With a mean-field microkinetic model on rev-vdW-DF2 (worse than guessing on published processes), we obtain for thermal ALD, film: CoSi2, starting surface: CoSi2(111), Si-terminated, pulse sequence: Co2(CO)8, SiH3Cl (doses: 10 Pa for 2 s then 100 Pa for 10 s, with 5 s purges) (remark: this model missed its lab check; growth from the precursor alone may be false; the model has no sink for the precursor's carbon, so any that stays limits growth; some by-products' volatility is assumed; no growth of CoSi2, with solid SiC favoured; that may be false, as this functional puts deposition too far uphill) a net Co GPC at 200 °C of 0.00 atoms/nm² and a net Si GPC at 200 °C of 0.00 atoms/nm².